monoclinic Hg₃S₂Se [C2/c], with the lattice vectors of Pb₃S₂Se by DFT-HSE06 => calculated band gap E_g 0.90 eV
InGaTe [P3m1], +2% uniaxial strain along [0001] by DFT-r2SCAN => mean atomic volume 27.5 Å³/atom
CaF2-type cobalt disilicide by r2SCAN+rVV10 => mean density of states in a window of roughly ±0.2 eV centred on E_F 0.323 states/eV per atom, mean Fermi speed 7.880 10⁵ m/s, direction-averaged Drude plasma frequency 6.571 eV, ρ_0λ averaged over transport directions 9.313 10⁻¹⁶ Ω m²; vs measured: plasma energy 5.8 eV (optical)
tetragonal BeInAlSe₄ [I4̄] by mBJ => harmonic mean of the directional hole effective masses 0.599 m_0